First-principles data

Formula  Symmetry  Case  Functional  E_m for Li vacancy migration (ML potential) [eV]
lithium tetrafluoroborate  Cmcm  ion: Li, by: vacancy, directions: 1  a learned potential (on structures that it relaxed and DFT didn't)  0.14